Computed values

titanium disilicide (TiSi₂) (Cmcm), Be at the Si position, most favorable crystallographically distinct site by RPBE on r²SCAN geometries (remark: not checked against measurements) -> solution energy (against bulk Be and bulk Si) -0.09 eV